cubic Sr2Pd (space group Fm-3m, cubic)
functional: r²SCAN
average volume per atom: 34.5 Å^3/atom

monoclinic LiFeP2S6 (space group C2, monoclinic)
functional: r2SCAN+rVV10
total magnetic moment per atom: 0.00 μ_B/atom

tetragonal Mn2Ag (space group I4/mmm, tetragonal)
functional: r²SCAN
formation energy from the elements: -0.03 eV/atom

triclinic La4Fe3O12 (space group P-1, triclinic)
functional: r2SCAN+U
ρ: 6.37 g/cm3
E_hull (compound itself excluded from the hull): 50 meV/atom

cubic FeBe5 (space group F-43m, cubic)
functional: r²SCAN
bulk modulus B: 133 GPa

trigonal CaZn2N2 (space group P-3m1, trigonal)
functional: a fit to the RPA's screening (on r2SCAN's bands)
inverse range of the dielectric screening: 1.41 Å⁻¹

BiCr2Te4 (space group P2/m)
functional: r²SCAN
total magnetic moment per atom: 1.00 μ_B/atom

orthorhombic RaSrHf2O6 (space group Imm2, orthorhombic), start: r²SCAN
functional: G₀W₀@r2SCAN
lowest direct r2SCAN+G0W0 bandgap: 6.06 eV
energy difference between the lowest direct and fundamental quasiparticle gaps (G₀W₀, r²SCAN starting point): 0.03 eV